DFT results

With PBEsol, we obtain for LuCo2B2 in Fddd a ΔH_f of -0.56 eV per atom.